Crystal & Space group & Method & Result \\
\hline
Pd$_3$Ag$_2$Sb & P2/m, #10 & PBEsol & length of lattice vector a 4.203 Å; lattice constant b 3.746 Å; unit-cell edge length c 6.530 Å; ρ 11.20 g/cm^3; mean nearest-neighbour distance 2.755 Å; average distance from Ag to its 12 nearest neighbors 2.851 Å \\
Ti$_5$Co$_3$ & P4/mmm, #123 & PBEsol & length of lattice vector a 2.957 Å; unit-cell edge length c 12.34 Å \\